Computed values

r²SCAN+rVV10 gives a neutral Ru vacancy defect (14-fold site) in tetragonal intermetallic Ru3IrCu2Al6 in P4/mmm (48-site supercell) a density of electronic states g(E) within roughly 0.4 eV on either side of the Fermi level of 0.414 states/eV per atom.
Stillinger-Weber (force field) gives tetragonal Cd4ZnS4Te in I-4m2 a single-crystal elastic constant C44 of 30.80 GPa, a ν_VRH of 0.292, a longitudinal wave velocity of the polycrystalline aggregate of 4.513 km s⁻¹, a polycrystalline shear wave velocity of 2.444 km s⁻¹ and a Debye characteristic temperature from elastic data of 276.6 K.
DFT (r2SCAN) predicts that P on the N site in trigonal CaMg2N2 (calcium magnesium nitride) in P-3m1 (substituted fraction x = 1/18) has a cell length a of 3.571 Å, a c-axis length of 6.130 Å, a mean dopant–neighbour distance over the 4 closest atoms of 2.426 Å and a volume change per atom of 3.517 %.
DFT (r2SCAN) predicts that Cs3Ag3As2 in R-3m has a single-crystal elastic constant C33 of 39.65 GPa, a single-crystal elastic constant C44 of 9.02 GPa, a ν_VRH of 0.337, a longitudinal wave velocity of the polycrystalline aggregate of 2.418 km s⁻¹, a polycrystalline shear wave velocity of 1.200 km s⁻¹ and a Debye characteristic temperature from elastic data of 124.5 K.